{"compound": "ordered SnSe₀.₅S₁.₅", "space_group": "#166", "method": "LDA", "calculated smallest direct gap [eV]": 0.612}
{"compound": "ZnSnBr₆ (zinc tin bromide)", "system": "two-dimensional (2D) nanosheet", "method": "GGA-PBEsol", "in-plane ⟨Y2D⟩ [N/m]": 19.57}
{"compound": "SrBeTiPb₂ intermetallic", "space_group": "#129", "system": "under biaxial strain of -1.5% in the (001) plane", "method": "GGA-PBEsol", "DOS spin polarization near EF [%]": -19.82}
{"compound": "Lu₂ScTiO₆ (lutetium scandium titanium oxide)", "space_group": "#87", "method": "MACE-MPA-0 (machine-learned potential)", "cell volume per atom [A^3/atom]": 11.7}
{"compound": "CrNbN₂ (chromium niobium nitride)", "space_group": "#227", "method": "GGA-PBEsol", "compression modulus [GPa]": 302}
{"compound": "NbS₂ (niobium sulfide)", "space_group": "#141", "method": "GGA-PBE", "density of electronic states g(E) within roughly 0.2 eV on either side of the Fermi level [states/eV per atom]": 0.368}
{"compound": "ordered NaTa₀.₅Nb₀.₅O₃", "space_group": "#99", "method": "GGA-PBE", "remark": "doubtful", "hole effective mass mh* harmonically averaged over directions [mₑ]": 1.732}
{"compound": "ZnCdCu2F8", "space_group": "I422", "method": "GGA-PBE", "a-axis length [angstrom]": 5.314, "length of lattice vector c [angstrom]": 10.22, "calculated density [g/cm^3]": 5.258, "mean nearest-neighbour distance [angstrom]": 1.986}
{"compound": "In₂Ga₄AlN₇ (indium gallium aluminum nitride)", "space_group": "#44", "method": "GGA-PBEsol", "calculated density [g/cm^3]": 6.106, "mean nearest-neighbour distance [angstrom]": 1.985, "a-axis length [angstrom]": 3.257, "cell parameter along the b axis [angstrom]": 3.258, "length of lattice vector c [angstrom]": 32.47, "mean N-site bond distance (CN = 4) [angstrom]": 2.002}
{"compound": "HfZrO4", "space_group": "R-3m", "system": "at 4.5 GPa", "method": "AM05", "cell volume per atom [A^3/atom]": 10.6}
{"compound": "CaZn₃Mn₄O₁₂ (calcium zinc manganese oxide)", "space_group": "#204", "method": "r²SCAN", "maximum spin magnetic moment on a single atom [μB]": 2.880}
{"compound": "HfZr₂N₃ (hafnium zirconium nitride)", "space_group": "#164", "method": "MACE-MPA-0 (machine-learned potential)", "elastic modulus C44 [GPa]": 152.1, "Poisson's ratio from the Hill-averaged bulk and shear moduli": 0.286, "polycrystalline longitudinal sound velocity [km s⁻¹]": 6.822, "polycrystalline transverse sound velocity [km s⁻¹]": 3.737, "ΘD (elastic) [K]": 541.1}
{"compound": "ordered In₀.₅Al₀.₅As₀.₅P₀.₅", "space_group": "#25", "system": "(001) plane strained biaxially by -3%, remaining dimensions unchanged", "method": "GGA-PBEsol", "mean nearest-neighbour distance [angstrom]": 2.400, "d_min(As–first shell) [angstrom]": 2.409, "longest As–X distance (X = first-shell neighbor) [angstrom]": 2.550}
{"compound": "CrSnS₄ (chromium tin sulfide)", "space_group": "#65", "method": "PET-OMat-S (machine-learned potential)", "remark": "without LO-TO splitting", "highest Γ-point phonon frequency [cm^-1]": 346}
{"compound": "ordered Ge₂.₅Si₀.₅N₄", "space_group": "#166", "system": "under biaxial strain of +1% in the (10-10) plane", "method": "mBJ", "calculated bandgap [eV]": 3.33}
{"compound": "Ga₃P₂Sb", "space_group": "#44", "method": "GGA-PBE", "Hill shear modulus [GPa]": 41.85, "VRH-averaged elastic modulus E [GPa]": 102.8, "Poisson's ratio from the Hill-averaged bulk and shear moduli": 0.228, "HV (empirical estimate) [GPa]": 6.319, "polycrystalline longitudinal sound velocity [km s⁻¹]": 5.075}
{"compound": "InS (indium sulfide)", "space_group": "#186", "method": "PET-OMat-S (machine-learned potential)", "heat of formation [eV per atom]": -0.31, "expt.": "InS (Pnnm): formation enthalpy = -138.1 kJ/mol, or -0.7157 eV/atom (298.15 K)"}
{"compound": "Hg₃Cd₃STe₅", "space_group": "#47", "system": "under 3 GPa", "method": "r²SCAN", "density of electronic states g(E) within roughly 0.4 eV on either side of the Fermi level [states/eV per atom]": 0.299}
{"compound": "Al₃P₂As", "space_group": "#156", "method": "PET-OMat-S (machine-learned potential)", "compression modulus [GPa]": 77}
{"compound": "rocksalt SnTe", "space_group": "#225", "system": "under biaxial strain of -1% in the (001) plane", "method": "GGA-PBEsol", "calculated density [g/cm^3]": 6.707, "mean nearest-neighbour distance [angstrom]": 3.113, "d_min(Sn–first shell) [angstrom]": 3.113, "longest Sn–X distance (X = first-shell neighbor) [angstrom]": 3.146, "out-of-plane strain ε⊥ for the (001) orientation [%]": 0.031, "expt.": "unstrained SnTe (rock salt, Fm-3m): density = 6383 kg/m³ (300 K)"}
{"compound": "SrPd5", "space_group": "P6/mmm", "method": "GGA-PBE", "remark": "doubtful", "N(EF) [states/eV per atom]": 0.896}
{"compound": "Sc2GeSiO7", "space_group": "Cm", "method": "optB88-vdW", "remark": "doubtful: it includes the strain energy of another functional's geometry", "heat of formation [eV per atom]": -3.11}
{"compound": "TiNiSi₄ (titanium nickel silicide)", "space_group": "#38", "system": "under 4 GPa", "method": "WC", "cell volume per atom [A^3/atom]": 12.8}
{"compound": "W₂MoSi₆ (tungsten molybdenum silicide)", "space_group": "#21", "system": "under biaxial strain of +1% in the (001) plane", "method": "GGA-PBEsol", "remark": "without LO-TO splitting", "highest Γ-point phonon frequency [cm^-1]": 422}